Simulation summary

hybrid DFT (HSE06) predicts that Sn vacancy in Zn2SnSiP4 (space group I-4) (remark: further charges may be stable) has a (+1/+2) level relative to the valence band maximum of 0.54 eV, a (+1/+2) level's depth below the conduction band minimum of 1.41 eV, a (0/+1) level relative to the valence band maximum of 0.84 eV, a (0/+1) level's depth below the conduction band minimum of 1.11 eV, a (-3/0) level relative to the valence band maximum of 1.71 eV and a (-3/0) level's depth below the conduction band minimum of 0.24 eV.
hybrid DFT (HSE06) predicts that the vacancy-Sn pair (V_In–Sn_Ga) in indium gallium zinc oxide (InGaZnO4) (space group P2/m) (an ordered alloy) (remark: Sn_Ga–v_In(+2) can rearrange into a lower defect; the host may rearrange around Sn_Ga–v_In(+2); a lower state of Sn_Ga–v_In(+2) may be missing; Sn_Ga–v_In can rearrange into a lower defect; the host may rearrange around v_In(0)) has an Eb (Sn_Ga (q = +1) + V_In (q = 0) + h⁺ → (Sn_Ga–V_In) (q = +2), positive means attraction) of 0.79 eV.
DFT (r2SCAN) predicts that the Ca2Pt2Ga3Sn(100) surface (space group Cm) (outermost layer Ca, subsurface Ga) has a work function φ of 2.84 eV.
r²SCAN with HSE06 band edges gives O on P's site in Ba3(BO3)P (space group P63/mmc) a no. of unpaired e⁻ (charge +1) of 0.00, a no. of unpaired e⁻ (charge 0) of 1 and a no. of unpaired e⁻ (charge -1) of 0.00.
DFT (r2SCAN) gives Rh and Ta on each other's sites in TaRhGe (space group Pnma) (charge: 0) a close anti-site pair energy of 2.24 eV.
hybrid DFT (HSE06) predicts that the SrInF5(110) surface (space group C2/c) (outermost layer F, subsurface F and F, from the bulk band edges) has an ionization potential (IP) of 12.61 eV.
DFT (r2SCAN) predicts that the monazite-type yttrium(III) phosphate(001) surface (outermost layer O, subsurface 2 O) has an outward displacement of the outermost O atoms relative to the slab centre of -0.01 Å.
hybrid DFT (HSE06) gives Si replacing Al in In3AlO6 (space group R-3) (site 3a at 0 0 0) (remark: further charges may be stable) a (0/+1) level relative to the valence band maximum of 3.31 eV and a (0/+1) level's depth below the conduction band minimum of 0.03 eV.